Computed values

Nb2Cu3Ag in P-6m2 by rSCAN (remark: doubtful: it includes the strain energy of another functional's geometry) => mixing energy relative to NbCu2 and NbAg2 in the P6/mmm structure 39.37 meV/atom